DFT results

RPBE molecular dynamics predicts that one impact of a neutral 50 eV Ar atom on fluorinated monoclinic HfO2(-111), with 18.3 F per nm², after adding 6.1 HF per nm² (normal incidence, impact line 1.12 Å from a H atom 2.2 Å below the top and 0.58 Å from an O atom 2.9 Å below the top, slab at 0 K) (remark: not checked against measurements; one trajectory, not a mean) has a number of bonds of the slab remaining broken among retained atoms, after relaxation of 12 and a number of new slab bonds among the atoms that stay, after relaxing of 9. r2SCAN molecular dynamics gives one impact of a neutral 25 eV Ar atom on pristine ruthenium (0001) surface (normal incidence, impact line 0.77 Å from a top Ru atom and 1.30 Å from another Ru atom 2.0 Å below the top, slab at 0 K) (remark: not checked against measurements; one trajectory, not a mean) a number of substrate bonds left broken of 0.00. RPBE molecular dynamics predicts that one impact of a neutral 25 eV Kr atom on Mo(110)(2×1)-O at half-monolayer coverage, threefold-hollow sites (incident along the normal, on a line that passes 0.97 Å from Mo 0.1 Å below the top and 1.70 Å from Mo at the top, slab at 0 K) (remark: not checked against measurements; one trajectory, not a mean) has a number of bonds of the slab remaining broken among retained atoms, after relaxation of 1 and a number of new slab bonds among the atoms that stay, after relaxing of 1. r2SCAN molecular dynamics predicts that one impact of a neutral 5 eV H atom on bare a-InGaZnO4 (normally incident, aim offset 0.1 Å from the highest In atom, line passing O (at the top) at 1.69 Å and In (1.2 Å below the top) at 0.10 Å, slab 0 K) (remark: not checked against measurements; one trajectory, not a mean; a learned potential made the glass) has a number of substrate bonds left broken of 0.00. r2SCAN molecular dynamics predicts that one impact of a neutral 25 eV Ar atom on rearranged amorphous Al2O3 with F (incident normally, aim point 0.1 Å from the uppermost atom, F, path passing F 1.3 Å above the top at 0.07 Å and Al at the top at 0.98 Å, slab at 0 K) (remark: not checked against measurements; one trajectory, not a mean; a learned potential made the glass) has a number of bonds of the slab remaining broken among retained atoms, after relaxation of 2 and a number of new slab bonds among the atoms that stay, after relaxing of 3. r2SCAN molecular dynamics gives one impact of a neutral 25 eV Ar atom on β-Si3N4(0001) with 6.0 NH2 and 6.0 NH per nm² after 4.0 NH2 per nm² were exchanged for Cl (incident along the normal, aimed at a point 0.1 Å from the highest Si atom, on a line that passes 0.53 Å from H 0.8 Å above the top and 0.93 Å from N at the top, slab at 0 K) (remark: not checked against measurements; one trajectory, not a mean) a number of substrate bonds left broken of 0.00.